ZnCsI3 in C2/m, No. 12, (110) facet, t_film = 8.2 Å by HSE06 => ⟨dNN⟩ 2.852 Å, film thickness t from the outermost nuclear positions 7.132 Å, closest atom–atom distance 2.540 Å